Simulation summary

The (10-4) surface of ZnGaAl2SiN5 [P21] was studied in DFT-r2SCAN, where its specific surface energy equals 2.13 J m-2.
Mo2Re3O2N8H5 [Cm] was studied in r²SCAN+rVV10, where its volume equals 9.1 Å^3/atom.
Within HSEsol, Pr2ZnO4 [P42/ncm] is found to have a volume of 13.4 Å^3/atom.
Within DFT-r2SCAN, Tl2Ag5O6 [P-31m] is found to have an E_form of -0.38 eV/atom.
Within BEEF-vdW, on RPBE's structures, the (10-11) facet of Pt3Te2 [R32] (slab: large) is found to have a H adsorption energy (BEEF-vdW) of 0.04 eV, an OOH adsorption energy (BEEF-vdW) of 3.71 eV and a BEEF-vdW adsorption energy difference E_ads(H) − E_ads(OOH) of -3.68 eV.
The (111) facet of Ca2Ir [Fm-3m] was studied in r²SCAN+rVV10, where its work function Φ equals 2.66 eV.
Within DFT-r2SCAN, GaO [Aea2] is found to have a volume of 14.5 Å^3/atom.
Zr4SiN2 [Cmcm] was studied in DFT-HSE06, where its calculated E_gap equals 0.00 eV.
The point defect Li_i in zircon-type CaCrO4 was studied in DFT-r2SCAN, where its partial atomic volume of a single added Li atom equals 4.0 Å^3 and its Δμ_tot of the cell upon incorporation of a single Li atom equals 0.97 Bohr magnetons.
Within DFT-r2SCAN, Ni2RuTaRe2O11F [Amm2] is found to have a bulk modulus of 213 GPa.
Within DFT-r2SCAN, Ag17PdF9 [P3m1] is found to have an E_form of -0.83 eV/atom.
The (2-10) facet of Zn4InAsSe4 [P1] was studied in r²SCAN+rVV10, where its specific surface energy equals 0.58 J m-2.